Within LAK, interstitial Cl in a stack of amorphous HfO2 sandwiched between TiN(001) electrodes (distance to the outermost electrode plane 2.3 Å, interface 1, sheet density 8.6×10¹³ cm⁻²) (remark: one site in one model; the defect moves or rebonds away from this site; includes a wider rearrangement of the stack; not checked against measurements) is found to have a defect formation energy for electrons exchanged with the electrode Fermi level, with respect to Cl2 molecules of -0.56 eV.

Sc on Al's site in a stack of amorphous Al2O3 between Mo(110) electrodes with 6.2 more O per nm² (2.4 Å from the electrode's outer plane at interface 1, at a site bonded to 5 O, 8.9×10¹³ per cm²) was studied in GGA-PBEsol (remark: one site in one model; not checked against measurements), where its formation energy at the electrode's Fermi level (against hcp Sc and fcc Al) equals -1.33 eV.

Within HSE06 hybrid DFT, interstitial O in a stack of monoclinic HfO2(001) between Ti3AlC(001) electrodes (4.7 Å from the electrode's outer plane at interface 1, in the monoclinic HfO2, 7.5×10¹³ per cm²) (remark: one site in one model; the defect moves or rebonds away from this site; includes a wider rearrangement of the stack; run without spin; only one void was searched; not checked against measurements) is found to have a defect formation energy for electrons exchanged with the electrode Fermi level, with respect to O2 molecules of -5.44 eV.

C on O's site in a stack of amorphous HfO2 and amorphous SiO2 between TiN(001) electrodes with 1.7 more O per nm² (in the electrode's outer plane at interface 2 (with the amorphous SiO2), at a site bonded to 1 Si + 1 Ti, 8.6×10¹³ per cm²) was studied in GGA-PBEsol (remark: one site in one model; the defect moves or rebonds away from this site; includes a wider rearrangement of the stack; not checked against measurements), where its ΔEf at the electrode Fermi energy (reference states: graphite, O2 molecule) equals 6.11 eV.

Within GGA-PBEsol, substitutional Al at the N site in an amorphous Ta2O5 stack between TiN(001) electrodes with 5.2 extra O/nm² (1.5 Å from the outermost electrode plane at interface 1, site bonded to 5 Ti, 8.6×10¹³ cm⁻²) (remark: one site in one model; the defect moves or rebonds away from this site; includes a wider rearrangement of the stack; not checked against measurements) is found to have a formation energy at the electrode's Fermi level (against fcc Al and N2 molecules) of 0.88 eV.

Within r2SCAN meta-GGA, Hf-site Sr in O-enriched Mo(110)/m-HfO2(010)/Mo(110) (+5.6 O/nm²) (2.9 Å from the outermost electrode plane at interface 1, site bonded to 7 O, 9.4×10¹³ cm⁻²) (remark: one site in one model; not checked against measurements) is found to have a formation energy at the electrode's Fermi level, against fcc Sr and hcp Hf of 1.74 eV.

Within HSE06 hybrid DFT, La on Zr's site in a stack of amorphous ZrO2 between TiN(001) electrodes with 5.2 more O per nm² (2.7 Å from the electrode's outer plane at interface 1, at a site bonded to 1 N + 6 O, 8.6×10¹³ per cm²) (remark: one site in one model; a hybrid's energy for a metal is a doubtful reference; not checked against measurements) is found to have an energy to form the defect with electrons exchanged at the electrode Fermi level and atoms with dhcp lanthanum and hcp zirconium of 0.10 eV.

Within r2SCAN meta-GGA, F on O's site in a stack of amorphous SiO2 between TaN(001) electrodes with 4.0 more O per nm² (in a-SiO2, 9.2 Å from the outermost atomic plane of the electrode at interface 1, coordinated by 2 Si, 8.0×10¹³ cm⁻²) (remark: one site in one model; a lone defect's would differ; not checked against measurements) is found to have a formation energy with EF at the electrode Fermi level, relative to F2 and O2 molecules of 2.03 eV.